Simulation summary

Within hybrid DFT (HSE06), YMoC2 (space group P63/mmc) is found to have a bulk modulus of 238 GPa. Within DFT (r2SCAN), Ti3CN2 (space group I4/mmm, #139) is found to have a bulk modulus of 284 GPa. Within PET-MAD-S 1.6 (machine-learned potential), Hg3BeS2Se2 (space group Fmm2, #42) is found to have a bulk modulus of 57 GPa. Within DFT (PBEsol), MoWTa2C2 (space group Pm, #6) is found to have a bulk modulus of 289 GPa.